At the DFT (PBEsol) level, a neutral vacancy on the O sublattice in zircon-type LuPO$_{4}$ (36-atom cell, chemical potentials of the pure elements) shows a formation enthalpy of 4.98 eV.
According to EAM (force field), a (110)-oriented surface of AlCu$_{2}$Ni [F$\bar{4}$3m] (film thickness 4.0 Å) has a γ$_{surf}$ of 1.42 J m-2.
According to DFT (LDA), a (010)-oriented surface of Si$_{2}$CGe [Cm] (film thickness 6.8 Å) (remark: doubtful: it includes the strain energy of another functional's geometry) has a γ$_{surf}$ of 1.28 J m-2.
According to rev-vdW-DF2, MoW$_{2}$Ge$_{2}$Si$_{4}$ [Fmm2] has a DOS within ~0.2 eV of E$_{F}$ of 0.123 states/eV per atom.